DFT results

According to DFT-PBEsol, Cl substituting for Cu at the Σ5 (310)[001] symmetric tilt grain boundary in fcc Cu (one Cl atom per 0.20 nm² of boundary, pulled along its normal at 0 K with the lateral lattice held, 40-site bicrystal 3.6 Å across at its narrowest with boundaries 12 Å apart) (remark: not checked against measurements; a rearranged structure's, as its atoms slid first; usually a few % past an instability) has an ideal tensile strength (the highest normal stress) of 11.6 GPa.